DFT results

Calculations on LiNbO2(11-20) surface [R3m, No. 160] (8.7 Å thick film) with HISS+SOC yield an ionization potential (IP) of 3.54 eV.
With HSEsol, we obtain for MnZnF4(010) surface [P2_1/c, No. 14] (9.6 Å thick film) (remark: not the ground state) an ionization potential (IP) of 7.86 eV.
Calculations on RbReO4(001) surface [I4_1/a, No. 88] (9.7 Å thick film) with HSE06 hybrid DFT yield an ionization potential (IP) of 8.70 eV.
Calculations on AgAs2(001) surface [P2_1/c, No. 14] (15.4 Å thick film) with sX-LDA yield an ionization potential (IP) of 5.24 eV.
Calculations on Rb2SrSn2Se4(010) surface [C2/m, No. 12] (8.4 Å thick film) with DFT (PBEsol) yield an ionization potential (IP) of 4.09 eV.
With PBEsol+D3(BJ), we obtain for a (010)-cut slab of BeZnS2 (film thickness ~7 Å, {110}-oriented with respect to the parent cubic axes, Se in place of the outermost S) an ionization potential (IP) of 5.98 eV.
Calculations on NaPdO6I(11-20) surface [P312, No. 149] (10.3 Å thick film) with WC yield an ionization potential (IP) of 6.25 eV.
Calculations on AgGaTe2(11-20) surface [R3m, No. 160] (8.9 Å thick film) with HSE06 hybrid DFT yield an ionization potential (IP) of 5.54 eV.
With r2SCAN meta-GGA, we obtain for Li2CaI4(110) surface [C2/m, No. 12] (4.3 Å thick film) an ionization potential (IP) of 6.63 eV.
With DFT (PBEsol), we obtain for the (010) surface of FeBi2HfO6 [P21/c] (9.0 Å film) an ionization potential (IP) of 4.04 eV.
With MS-B86bl, we obtain for an isolated sheet of ZrSnPtS6 [Cm, No. 8] (1 layer thick) an ionization potential (IP) of 6.39 eV.
With MGGAC, we obtain for the (010) surface of InTiF5 [Imm2] (13.4 Å film) an ionization potential (IP) of 6.68 eV.
Calculations on an isolated sheet of WMoS3Se [Cm, No. 8] (2-layer) with DFT-LDA (remark: doubtful) yield an ionization potential (IP) of 5.92 eV.
Calculations on GaAl4P2Sb3(010) surface [Cm, No. 8] (6.2 Å thick film) with r2SCAN meta-GGA yield an ionization potential (IP) of 5.34 eV.
Calculations on the (11-20) surface of MgHg3SeTe3 [R3m] (11.3 Å film) with DFT (PBEsol) yield an ionization potential (IP) of 5.15 eV.
With HSEsol, we obtain for Mg5ZnO6(110) surface [P-4m2, No. 115] (7.9 Å thick film) an ionization potential (IP) of 6.02 eV.